First-principles data

Q: What does LDA give for TaMnIrAl (F-43m) (+1.5% uniaxial strain along [111], other dimensions held)?
A: The energy relative to the unstrained cell is 4.052 meV/atom and the uniaxial stress, positive in tension is 6.263 GPa.